Simulation summary

In5GaTe4Se2 [P3m1], Si substituting for In (site 4 of 5), 1 in 15 by mBEEF (remark: doubtful: it includes the strain energy of another functional's geometry) -> ΔE_sub 1.4 eV